DFT results

Ca2RhIr4B4 (space group Fmmm) | r2SCAN meta-GGA | average interband contribution to Im(ε) in the 800–2500 nm range 19
YPdSn (space group P-62m) | r2SCAN meta-GGA | D(EF) 0.33 per eV per atom